Task: estimate the AM05 result for the point defect V_O^0 (site 4 of 8) in ordered W0.75Mo0.25O2 in #8 (relative to the pure elements, supercell of 36 atoms) (remark: doubtful: it includes the strain energy of another functional's geometry).
Answer: formation energy 5.19 eV

Q: What does DFT (PBEsol) give for La6InPb2 in P-62m?
A: The density of states within about 0.4 eV of the Fermi level is 1.303 states/eV per atom.

Task: estimate the PBEsol+DMFT result for In3RhY3Ge2 in #189.
Answer: calculated band gap 0.00 eV

Task: estimate the HSE06 hybrid DFT result for the point defect F_O (site 1 of 2) in MoBa3O6 in #148 (1-in-24 replacement).
Answer: substitution energy -1.17 eV